r2SCAN ΔSCF on r2SCAN+rVV10 geometries gives a surface Ga atom (bonded to 3 As, and to F of the adsorbate; 0.3 Å below the adsorbate-free surface's top heavy atom) beside the adsorbed product of the step WF6 → WF5* + F* on pristine GaAs (110) facet (0.74 nm⁻² coverage) (remark: its lab check passed, but had no case like this; the product may have lower forms; less sure, as electrons probably drifted into a level that the hole pulls down) a Ga 2p3/2 binding energy shift relative to the substrate peak of -0.02 eV and a final-state component of the Ga 2p3/2 CLS (referenced to the substrate line) of 0.53 eV.